CaGa2S3Se (P1) by r2SCAN+rVV10 => calculated electronic band gap 3.3 eV
CoNi2Cu3Zn3Al3 (Cmm2) by r2SCAN+rVV10 => calculated electronic band gap 0.0 eV
NaZnAsO4 (I-4) by DFT (PBEsol) => calculated electronic band gap 3.0 eV
LaAgZnAs2 (P3m1) by SOGGA => calculated electronic band gap 0.3 eV
TiSnTe4 (P3m1), +1.5% biaxial strain in the (0001) plane by hybrid DFT (HSE06) => calculated electronic band gap 0.0 eV
Cu2ZnSnSe3Te (Cm), +2.4% biaxial strain parallel to (001), zero out-of-plane strain by TM => calculated electronic band gap 0.0 eV
Rh (P63/mmc) by HSE03 => calculated electronic band gap 0.0 eV; vs measured: Rh (Fm-3m): band gap 0 eV (a metal, no gap)
CaHe2ZrF6 (Fm-3m) by DFT (r2SCAN) => calculated electronic band gap 7.7 eV